Computed values

SOGGA predicts that a P atom occupying an O lattice site in strontium iron tantalum oxide (Sr2FeTaO6) [Fm-3m] (site fraction 1/24) (remark: not the ground state; doubtful: the moment doesn't fit the electron count, so bands are partly filled on this k-mesh) has a total magnetization of the cell of 14.8 Bohr magnetons and a maximum local spin moment of 3.919 Bohr magnetons.
MS-B86bl gives Be substituting for Sn in A15 Nb3Sn [Pm-3n] (1 in 8) an electronic density of states near the Fermi level (within about 0.4 eV) of 1.127 states/eV per atom.
optPBE-vdW predicts that the (100) facet of Co-Ag compound Co5Ag3 [Imm2] (6.6-Å-thick slab) (remark: doubtful: it includes the strain energy of another functional's geometry) has a surface formation energy of 1.4 J m⁻².
GGA-PBEsol predicts that the neutral Ni vacancy (site 2 of 2) in nickel oxide (Ni3O4) [Cmmm] (oxygen-rich, 28 atoms/cell) (remark: doubtful: the cells may be in different spin or electronic states, so their differences needn't come from the stated change) has an E_f of -2.5 eV.
PET-OMAD-S (machine-learned potential) predicts that neutral Ca on the Sn site in calcium tin phosphide (Ca4SnP) [P4/mmm] (relative to the pure elements, supercell of 24 atoms) has an E_f of 4.9 eV.
r²SCAN gives a Cr atom occupying a vanadium lattice site (14-fold site) in V-W compound V8W [I4/mmm] (site fraction 1/24) an electronic density of states near the Fermi level (within about 0.4 eV) of 1.371 states/eV per atom.
r2SCAN+D3(BJ) predicts that the neutral Ag vacancy in Ag2SiTe4Zn [I-42m] (relative to the pure elements, supercell of 32 atoms) has an E_f of 0.2 eV.
AM05 gives neutral H at an interstitial site in CoGe2Ni3Si2 [Amm2] (32 atoms/cell) an electronic density of states near the Fermi level (within about 0.4 eV) of 0.243 states/eV per atom.